DFT results

| Compound | Symmetry | Case | Method | Result |
|---|---|---|---|---|
| Cd2Hg2SSe2Te | Amm2 | - | PET-OMat-S (machine-learned potential) | lowest optical phonon at the zone centre (negative if imaginary) 17.17 cm⁻¹ |
| A15 Nb₃Ir | - | - | r2SCAN meta-GGA | density of states within about 0.4 eV of the Fermi level 0.680 states/eV per atom |
| ordered Mg₀.₇₅Cd₀.₂₅O | Pmmm | uniaxial [100] strain of +1.5% | vdW-DF3-opt1 | theoretical smallest direct gap 2.687 eV |
| SnPt₂S₆ | C2/m | - | rVV10 | energy of formation -0.49 eV per atom |